Computed values

Within PBEsol on rescaled r2SCAN geometries (VASP), Hf on Au's site at the intrinsic stacking fault on (111) in Au (Fm-3m) (relative to its site in the bulk) (remark: not checked against measurements) is found to have a site energy at 1.2 Å from the fault center (hexagonal stacking) of 0.022 eV and an E_seg (cubic stacking, 3.6 Å from the fault midplane) of -0.004 eV.

Within r2SCAN+rVV10, non-polar orthorhombic (Pbcn) HfO2 with Al on 12.5% of the cation sites and compensating vacancies on 3.12% of the O sites (stress-free, one quasi-random Hf28Al4O62 cell) is found to have a mean net Bader charge of Al of 2.59 e, a mean net Bader charge of Hf of 2.73 e and a mean net Bader charge of O of -1.40 e.

Within HSE06 on r2SCAN geometries, a Zn atom (bonded to 4 O; 3.12 Å from the defect) at an O vacancy (charge +2; the missing O was bonded to 1 In and 3 Zn; nearest metals In at 2.0 Å, Zn at 2.4 Å, Zn at 2.4 Å, Zn at 2.5 Å and Zn at 3.1 Å) in a-In–Ga–Zn–O with cation ratio In:Ga:Zn = 1:1:4 (remark: such values missed their lab check; a learned potential made the glass) is found to have a ⁶⁷Zn quadrupole coupling C_Q (eQV_zz/h) of 18.4 MHz.

gaseous AsCl2I was studied in PBE0-D3(BJ), where its molecular dipole moment equals 1.32 D, its HOMO level equals -7.97 eV, its calculated HOMO-LUMO separation equals 5.43 eV, its zero-point vibrational correction equals 8.6 kJ mol⁻¹, its S⦵(298 K) equals 355 J/(mol K) and its harmonic frequency of the strongest IR band equals 389 cm-1.

Within GGA-PBEsol, ZrO2 (polar orthorhombic, No. 29) doped with Al on 12.5% of cation sites and F on 6.25% of anion sites (stress-free, one quasi-random Zr28Al4O60F4 cell, single domain, axis 1 the long one and 3 along the polarization as counted from fluorite) (remark: not checked against measurements; the polar phase is strongly distorted; a more distorted form of the stress-free polar phase is lower) is found to have a stiffness coefficient C44 of 66 GPa, a stiffness coefficient C55 of 27 GPa and a stiffness coefficient C66 of 70 GPa.

Within r2SCAN+rVV10, HfO2 (polar orthorhombic, No. 29) doped with Sc and Nb on 6.25% and 6.25% of the cation sites respectively (stress-free, one quasi-random Hf28Sc2Nb2O64 cell, uniform polarization reversal with oxygen crossing the cation planes, through Pbcm) is found to have an average anion displacement relative to the cations of 0.688 Å and a path-averaged effective charge of an anion of -2.03 e.

Ru migration by the vacancy mechanism in HfN (Fm-3m) (on Hf's site, paired with a vacancy of Hf) was studied in PBEsol on r2SCAN geometries (remark: not checked against measurements), where its solute–vacancy binding energy (positive = attractive) equals 0.00 eV.

Within r2SCAN+rVV10, the reaction C4H12NSi* + H2O → C4H13NOSi + H* at a full inhibitor layer of bis(dimethylamino)dimethylsilane (bound by SiMe2(NMe2)2 + H* → SiC4H12N* + C2H7N; 1.4 per nm²) on Cu2O(100) slab with 5.6 bridge-bonded OH per nm² (native Cu oxide model) (1.43 nm² cell) (remark: this method missed its lab check on layers' densities and losses) is found to have an activation energy from the adsorbed state of 1.75 eV, a transition-state energy relative to the separated reactants of 1.06 eV, an energy of the adsorbed products relative to the separated reactants of -0.20 eV, an energy of the separated products relative to the separated reactants of 0.88 eV and a byproduct desorption energy, E_des of 1.08 eV.

SiCl3CH3(ads) on NiSi(111) with Ni/Si termination was studied in optB88-vdW//rev-vdW-DF2 (remark: the same calculation in rev-vdW-DF2 missed its lab check on binding energies), where its harmonic Gibbs free energy of adsorption at 10 Pa and 200 °C equals 0.65 eV, its harmonic Gibbs free energy of adsorption at 10 Pa and 300 °C equals 0.89 eV and its harmonic Gibbs free energy of adsorption at 10 Pa and 400 °C equals 1.12 eV.

dissociative electron ionisation of isolated Mo(CO) (products: Mo, CO⁺, 2 e⁻) was studied in r2SCAN-D4//ωB97X-D3(BJ) (remark: not checked against measurements), where its reaction threshold energy from thermochemistry at 0 K equals 14.48 eV.

(cyclopentadienyl)tris(dimethylamido)hafnium adsorbed on a full inhibitor layer of 1,2,4-triazole (bound by triazole → C2H2N3* + ½ H2; 5.4 per nm²), less one molecule per cell, on bare copper(111) (1.48 nm² cell, gas at 10 Pa) was studied in transition-state theory on r2SCAN+rVV10 (remark: not checked against measurements; the inhibitors move aside, over an unknown barrier; with estimated vibrations), where its log10(equilibrium coverage) of the molecularly adsorbed species at 250 °C, as a fraction of sites and with reactions neglected equals -2.9.

one Ne atom on free-standing monolayer 1T-HfS2 with one S vacancy in the upper face was studied in HSE06-D3(BJ) on r2SCAN+rVV10 geometries (remark: r2SCAN+rVV10 missed its lab check on the few such cases measured; partly strain, at r2SCAN+rVV10's lattice constant), where its saddle-point energy for passage through the sheet, referenced to the gas phase equals 3.64 eV and its barrier to pass through the sheet from its physisorption well on the upper side equals 3.70 eV.